Simulation summary

formula, symmetry, functional, result
PtRa2, Fm-3m, "PBEsol, harmonic", "lowest non-acoustic phonon frequency at Γ using the PBEsol functional (negative values denote imaginary modes) 67 cm-1; highest Γ-point phonon frequency without LO-TO splitting (PBEsol) 76 cm-1; lowest cell-doubling zone-boundary phonon frequency from PBEsol (imaginary frequencies given as negative) 14 cm-1; GGA-PBEsol frequency of the leading phonon instability (negative, 0 if absent) 0 cm-1; highest phonon frequency calculated with PBEsol 92 cm-1; average phonon wavenumber in GGA-PBEsol 57 cm-1"
AcTe, Fm-3m, "PBEsol, harmonic", "lowest non-acoustic phonon frequency at Γ using the PBEsol functional (negative values denote imaginary modes) 137 cm-1; highest Γ-point phonon frequency without LO-TO splitting (PBEsol) 137 cm-1; lowest cell-doubling zone-boundary phonon frequency from PBEsol (imaginary frequencies given as negative) 33 cm-1; GGA-PBEsol frequency of the leading phonon instability (negative, 0 if absent) 0 cm-1; highest phonon frequency calculated with PBEsol 137 cm-1; average phonon wavenumber in GGA-PBEsol 89 cm-1"
Mo7WN12, Cm, "PBEsol, harmonic", "lowest non-acoustic phonon frequency at Γ using the PBEsol functional (negative values denote imaginary modes) 139 cm-1; highest Γ-point phonon frequency without LO-TO splitting (PBEsol) 1147 cm-1; lowest cell-doubling zone-boundary phonon frequency from PBEsol (imaginary frequencies given as negative) 84 cm-1; GGA-PBEsol frequency of the leading phonon instability (negative, 0 if absent) 0 cm-1; highest phonon frequency calculated with PBEsol 1148 cm-1; average phonon wavenumber in GGA-PBEsol 482 cm-1"
V2Nb3Si3, P63/mcm, "PBEsol, harmonic", "lowest non-acoustic phonon frequency at Γ using the PBEsol functional (negative values denote imaginary modes) 13 cm-1; highest Γ-point phonon frequency without LO-TO splitting (PBEsol) 416 cm-1; lowest cell-doubling zone-boundary phonon frequency from PBEsol (imaginary frequencies given as negative) -37 cm-1; GGA-PBEsol frequency of the leading phonon instability (negative, 0 if absent) -37 cm-1; highest phonon frequency calculated with PBEsol 424 cm-1"
AcYS2, R-3m, "PBEsol, harmonic", "lowest non-acoustic phonon frequency at Γ using the PBEsol functional (negative values denote imaginary modes) 67 cm-1; highest Γ-point phonon frequency without LO-TO splitting (PBEsol) 280 cm-1; lowest cell-doubling zone-boundary phonon frequency from PBEsol (imaginary frequencies given as negative) 35 cm-1; GGA-PBEsol frequency of the leading phonon instability (negative, 0 if absent) 0 cm-1; highest phonon frequency calculated with PBEsol 281 cm-1; average phonon wavenumber in GGA-PBEsol 179 cm-1"
Na3KO2, Pn-3m, "PBEsol, harmonic", "lowest non-acoustic phonon frequency at Γ using the PBEsol functional (negative values denote imaginary modes) 30 cm-1; highest Γ-point phonon frequency without LO-TO splitting (PBEsol) 409 cm-1; lowest cell-doubling zone-boundary phonon frequency from PBEsol (imaginary frequencies given as negative) 27 cm-1; GGA-PBEsol frequency of the leading phonon instability (negative, 0 if absent) 0 cm-1; highest phonon frequency calculated with PBEsol 425 cm-1; average phonon wavenumber in GGA-PBEsol 196 cm-1"
Pd2Sr3As2, Immm, "PBEsol, harmonic", "lowest non-acoustic phonon frequency at Γ using the PBEsol functional (negative values denote imaginary modes) 40 cm-1; highest Γ-point phonon frequency without LO-TO splitting (PBEsol) 240 cm-1; lowest cell-doubling zone-boundary phonon frequency from PBEsol (imaginary frequencies given as negative) 21 cm-1; GGA-PBEsol frequency of the leading phonon instability (negative, 0 if absent) 0 cm-1; highest phonon frequency calculated with PBEsol 240 cm-1; average phonon wavenumber in GGA-PBEsol 107 cm-1"
Al8SrBa3, P4/mmm, "PBEsol, harmonic", "lowest non-acoustic phonon frequency at Γ using the PBEsol functional (negative values denote imaginary modes) 44 cm-1; highest Γ-point phonon frequency without LO-TO splitting (PBEsol) 338 cm-1; lowest cell-doubling zone-boundary phonon frequency from PBEsol (imaginary frequencies given as negative) 21 cm-1; GGA-PBEsol frequency of the leading phonon instability (negative, 0 if absent) 0 cm-1; highest phonon frequency calculated with PBEsol 342 cm-1; average phonon wavenumber in GGA-PBEsol 168 cm-1"
CrB-type ScSi, -, "PBEsol, harmonic", "lowest non-acoustic phonon frequency at Γ using the PBEsol functional (negative values denote imaginary modes) 190 cm-1; highest Γ-point phonon frequency without LO-TO splitting (PBEsol) 399 cm-1; lowest cell-doubling zone-boundary phonon frequency from PBEsol (imaginary frequencies given as negative) 92 cm-1; GGA-PBEsol frequency of the leading phonon instability (negative, 0 if absent) 0 cm-1; highest phonon frequency calculated with PBEsol 405 cm-1; average phonon wavenumber in GGA-PBEsol 257 cm-1"
BiLa2Br2, R-3m, "PBEsol, harmonic", "lowest non-acoustic phonon frequency at Γ using the PBEsol functional (negative values denote imaginary modes) 62 cm-1; highest Γ-point phonon frequency without LO-TO splitting (PBEsol) 155 cm-1; lowest cell-doubling zone-boundary phonon frequency from PBEsol (imaginary frequencies given as negative) 8 cm-1; GGA-PBEsol frequency of the leading phonon instability (negative, 0 if absent) 0 cm-1; highest phonon frequency calculated with PBEsol 158 cm-1; average phonon wavenumber in GGA-PBEsol 92 cm-1"
CsPd3Bi2, P-3m1, "PBEsol, harmonic", "lowest non-acoustic phonon frequency at Γ using the PBEsol functional (negative values denote imaginary modes) 47 cm-1; highest Γ-point phonon frequency without LO-TO splitting (PBEsol) 182 cm-1; lowest cell-doubling zone-boundary phonon frequency from PBEsol (imaginary frequencies given as negative) -18 cm-1; GGA-PBEsol frequency of the leading phonon instability (negative, 0 if absent) -18 cm-1; highest phonon frequency calculated with PBEsol 182 cm-1"
TiNbMoB6, P-6m2, "PBEsol, harmonic", "lowest non-acoustic phonon frequency at Γ using the PBEsol functional (negative values denote imaginary modes) 201 cm-1; highest Γ-point phonon frequency without LO-TO splitting (PBEsol) 903 cm-1; lowest cell-doubling zone-boundary phonon frequency from PBEsol (imaginary frequencies given as negative) -134 cm-1; GGA-PBEsol frequency of the leading phonon instability (negative, 0 if absent) -134 cm-1; highest phonon frequency calculated with PBEsol 903 cm-1"